Within r²SCAN, a Co_Fe center in B27 iron monoboride (doped with 6.25% cobalt) is found to have a DOS near EF (about ±0.4 eV) of 0.576 states/eV per atom, an electron spin polarization in an energy window around EF of -34.99 %, a net μ_spin per cell of 28.66 μ_B and a largest local magnetic moment (spin contribution) of 2.086 μ_B.
Measurements on TlGaTe2 (I4/mcm) find a Debye temperature of 155 K (TlSe type). Within PET-OMat-S (machine-learned potential), thallium gallium ditelluride (TlGaTe2) [I4/mcm, No. 140] is found to have an elastic stiffness coefficient c44 of 9.77 GPa, a Voigt-Reuss-Hill Poisson ratio ν_VRH of 0.265, a longitudinal sound speed in the polycrystalline material of 2.248 km s⁻¹, a shear sound speed (polycrystalline) of 1.271 km s⁻¹ and a θD from elastic constants of 131.9 K.